Simulation summary

At the r²SCAN+rVV10 level, monoclinic ZnSbN in Cm shows a small-sphere absorption in water over the 400–700 nm range of 13 μm²/μm³ and a small-sphere absorption in water over the 700–1350 nm range of 7.1 μm²/μm³.
At the r²SCAN+rVV10 level, triclinic AgBr₇ in P1̄ shows a shortest Br–Br distance of 2.43 angstrom and a minimum silver–bromine bond distance d_min of 2.59 angstrom.